- O⁻ + TeO⁺ ion-pair channel of gas-phase TeO2 under electron impact: B2GP-PLYP-D3(BJ)//ωB97X-D3(BJ) (remark: not checked against measurements) thermodynamic threshold (T = 0 K) 11.54 eV
- ionizing electron–SiH(OH) collision in the gas phase that yields the SiH cation, a neutral OH fragment and 2 free electrons: r2SCAN-D4//ωB97X-D3(BJ) (remark: not checked against measurements) thermodynamic threshold (T = 0 K) 13.18 eV
- the gas-phase dissociative electron attachment e⁻ + SiMe(NC4H8) → Si(NC4H8) + CH3⁻, ligand: pyrrolidino: r2SCAN-D4//ωB97X-D3(BJ) (remark: not checked against measurements) thermodynamic threshold (T = 0 K) 2.97 eV
- gas-phase dissociative electron attachment e⁻ + Mo(PhEt)(CO) → Mo(PhEt)⁻ + CO, PhEt: ethylbenzene: r2SCAN-D4//ωB97X-D3(BJ) (remark: not checked against measurements) thermodynamic threshold (T = 0 K) 1.84 eV
- the gas-phase dissociative ionization e⁻ + MeSH → CH2SH + H⁺ + 2 e⁻, parent molecule: methanethiol: PBE0-D3(BJ)//ωB97X-D3(BJ) (remark: not checked against measurements) thermodynamic threshold (T = 0 K) 17.50 eV
- gas-phase dissociative ionization e⁻ + WO2H(OiPr) → W(O)H(OiPr) + O⁺ + 2 e⁻: PBE0-D3(BJ)//ωB97X-D3(BJ) (remark: not checked against measurements) thermodynamic threshold (T = 0 K) 21.10 eV
- gas-phase dissociative electron attachment e⁻ + SiMe3(NH2) → SiMe3 + NH2⁻: B2GP-PLYP-D3(BJ)//ωB97X-D3(BJ) (remark: not checked against measurements) thermodynamic threshold (T = 0 K) 3.94 eV
- gas-phase dissociative electron attachment e⁻ + Zr(tBu)Cl3 → Zr(tBu)Cl2 + Cl⁻: PBE0-D3(BJ)//ωB97X-D3(BJ) (remark: not checked against measurements) thermodynamic threshold (T = 0 K) 1.49 eV
- the gas-phase dissociative electron attachment e⁻ + ZnEt(NMe2) → Zn(NMe2)⁻ + C2H5: PBE0-D3(BJ)//ωB97X-D3(BJ) (remark: not checked against measurements) thermodynamic threshold (T = 0 K) 1.50 eV
- gas-phase dissociative electron attachment e⁻ + GeMe(NMe2) → GeMe + NMe2⁻: r2SCAN-D4//ωB97X-D3(BJ) (remark: not checked against measurements) thermodynamic threshold (T = 0 K) 2.73 eV
- H⁻ + CHI2⁺ ion-pair channel of gas-phase CH2I2 under electron impact: B2GP-PLYP-D3(BJ)//ωB97X-D3(BJ) (remark: not checked against measurements) thermodynamic threshold (T = 0 K) 11.19 eV
- gas-phase dissociative ionization e⁻ + Ta(NtBu)F → Ta(NtBu) + F⁺ + 2 e⁻: PBE0-D3(BJ)//ωB97X-D3(BJ) (remark: not checked against measurements) thermodynamic threshold (T = 0 K) 23.55 eV
- dissociative electron capture by gaseous MoSF4 to give MoF4 + S⁻: B2GP-PLYP-D3(BJ)//ωB97X-D3(BJ) (remark: not checked against measurements) thermodynamic threshold (T = 0 K) 2.11 eV
- fragmentation of a free LuS molecule into atomic lutetium and the S⁻ anion upon electron capture: r2SCAN-D4//ωB97X-D3(BJ) (remark: not checked against measurements; includes a large, rough spin-orbit shift; an atom's spin-orbit lowering may be too small) thermodynamic threshold (T = 0 K) 3.32 eV
- dissociative electron capture by gaseous MoClBr4 to give MoBr4 + Cl⁻: ωB97M-V//ωB97X-D3(BJ) (remark: not checked against measurements) thermodynamic threshold (T = 0 K) -1.92 eV
- gas-phase dissociative ionization e⁻ + Ni(CO)(CNMe) → Ni(CNMe) + CO⁺ + 2 e⁻, CNMe: methyl isocyanide: B2GP-PLYP-D3(BJ)//ωB97X-D3(BJ) (remark: not checked against measurements) thermodynamic threshold (T = 0 K) 16.50 eV
- gas-phase dissociative ionization e⁻ + GeMe4 → GeMe3 + CH3⁺ + 2 e⁻: PBE0-D3(BJ)//ωB97X-D3(BJ) (remark: not checked against measurements) thermodynamic threshold (T = 0 K) 13.34 eV
- Cl⁻ + MoF4Cl⁺ ion-pair channel of gas-phase MoF4Cl2 under electron impact: PBE0-D3(BJ)//ωB97X-D3(BJ) (remark: not checked against measurements) thermodynamic threshold (T = 0 K) 8.03 eV
- the gas-phase dissociative ionization e⁻ + Al(NCO)2 → Al(NCO) + NCO⁺ + 2 e⁻: PBE0-D3(BJ)//ωB97X-D3(BJ) (remark: not checked against measurements) thermodynamic threshold (T = 0 K) 15.04 eV
- gas-phase dissociative ionization e⁻ + TiEtCl → TiCl + C2H5⁺ + 2 e⁻: r2SCAN-D4//ωB97X-D3(BJ) (remark: not checked against measurements) thermodynamic threshold (T = 0 K) 10.71 eV
- dissociative (e,2e) ionization of gas-phase NbF5(C2H4) to C2H4⁺ and neutral NbF5: B2GP-PLYP-D3(BJ)//ωB97X-D3(BJ) (remark: not checked against measurements) thermodynamic threshold (T = 0 K) 10.66 eV
- gas-phase dissociative ionization e⁻ + Ga(MeCp)Me2 → GaMe2⁺ + MeCp + 2 e⁻: B2GP-PLYP-D3(BJ)//ωB97X-D3(BJ) (remark: not checked against measurements) thermodynamic threshold (T = 0 K) 8.88 eV
- the gas-phase dissociative electron attachment e⁻ + TaPhF4 → TaF4 + Ph⁻: r2SCAN-D4//ωB97X-D3(BJ) (remark: not checked against measurements) thermodynamic threshold (T = 0 K) 2.52 eV
- gas-phase dissociative ionization e⁻ + GeMe2Br2 → GeMeBr2⁺ + CH3 + 2 e⁻: B2GP-PLYP-D3(BJ)//ωB97X-D3(BJ) (remark: not checked against measurements) thermodynamic threshold (T = 0 K) 10.70 eV
- gas-phase dissociative electron attachment e⁻ + IrMe(CO)2 → IrMe(CO)⁻ + CO: B2GP-PLYP-D3(BJ)//ωB97X-D3(BJ) (remark: not checked against measurements) thermodynamic threshold (T = 0 K) -0.08 eV
- gas-phase ion-pair formation e⁻ + BH2(NEt2) → BH(NEt2)⁺ + H⁻ + e⁻: B2GP-PLYP-D3(BJ)//ωB97X-D3(BJ) (remark: not checked against measurements) thermodynamic threshold (T = 0 K) 9.94 eV
- the gas-phase dissociative electron attachment e⁻ + GeCl3(SMe) → GeCl3 + SMe⁻: B2GP-PLYP-D3(BJ)//ωB97X-D3(BJ) (remark: not checked against measurements) thermodynamic threshold (T = 0 K) 1.35 eV
- the gas-phase dissociative electron attachment e⁻ + LiF → Li⁻ + F: r2SCAN-D4//ωB97X-D3(BJ) (remark: not checked against measurements) thermodynamic threshold (T = 0 K) 5.30 eV
- dissociative (e,2e) ionization of gas-phase AuCl(C2H4) to C2H4⁺ and neutral AuCl: r2SCAN-D4//ωB97X-D3(BJ) (remark: not checked against measurements) thermodynamic threshold (T = 0 K) 12.51 eV
- gas-phase dissociative ionization e⁻ + Mo(PMe3) → Mo + PMe3⁺ + 2 e⁻: r2SCAN-D4//ωB97X-D3(BJ) (remark: not checked against measurements; a ground state's spin is unsure) thermodynamic threshold (T = 0 K) 7.97 eV
- gas-phase dissociative ionization e⁻ + NbMe2 → NbMe⁺ + CH3 + 2 e⁻: r2SCAN-D4//ωB97X-D3(BJ) (remark: not checked against measurements) thermodynamic threshold (T = 0 K) 9.41 eV
- gas-phase dissociative electron attachment e⁻ + AcOnBu → CH3C(O)OCH2⁻ + nPr, parent molecule: butyl acetate: PBE0-D3(BJ)//ωB97X-D3(BJ) (remark: not checked against measurements) thermodynamic threshold (T = 0 K) 3.21 eV